DFT results

Crystal & Space group & Functional & Electron effective mass along b [mₑ] & m_e* along c [mₑ] & Conduction-band effective mass along a [mₑ] \\
\hline
Na2SrOsO5 & No. 71 & r²SCAN & 0.54 & 2.1 & 3.1 \\